Computed values

1. TiN(111) with a mixed O/OH termination (O:OH = 2:1) filling all sites of the next N layer, N atom (bonded to 3 Ti of the surface) of adsorbed atomic N, coverage = 1.08/nm2: r2SCAN+rVV10 (remark: an idealized termination; a bond of the surface opens) distance from N to the nearest surface Ti atom 1.85 Å, longest N–Ti(surf) bond length 1.94 Å, vertical offset Δz from the highest non-H atom of the pre-adsorption surface 0.0 Å